Calculated properties

SiSn (space group Imm2, no. 44)
functional: PBE0
computed energy band gap: 1.07 eV

hexagonal diamond Si (space group P63/mmc), -1% uniaxial strain along [1-100]
functional: SCC-DFTB (tight binding)
strain energy E$_s$: 1.031 meV/atom
uniaxial stress σ (positive in tension): -1.622 GPa